Calculated properties

An O atom (bonded to 2 In and 1 Ga; 3.43 Å from the defect) at interstitial H (charge -1; as a hydroxyl; nearest metals Ga at 2.4 Å, Zn at 2.6 Å, In at 2.8 Å, Ga at 3.1 Å and Zn at 3.3 Å) in InGaZnO$_4$ in the amorphous phase was studied in HSE06 on r2SCAN geometries (remark: such values missed their lab check; a learned potential made the glass; metals trap two of the electrons, and in HSE06 such forms are almost never as stable as charge +1; includes a lasting rearrangement of the glass), where its NQCC C_Q for ¹⁷O equals 4.39 MHz.